Simulation summary

With r²SCAN, we obtain for In3 Mg1 Pd2 (space group Cmcm) a density of states at the Fermi level of 0.22 per eV per atom.